Computed values

- orthorhombic CaAgZnSi2 (space group F222), ordered I-4m2 structure: r2SCAN N(E) within ~0.4 eV of EF 0.191 states/eV per atom
- Ba2IrInO6 (space group C2/m): vdW-DF-C09 maximum atom-resolved spin moment 1.013 Bohr magnetons
- orthorhombic Ba3BiAs4 (space group Immm): HSE06 incompressibility 41 GPa
- tetragonal HgMg4S5 (space group I-4), +1.5% [110] uniaxial strain: HSE06 electron band mass 0.28 m_0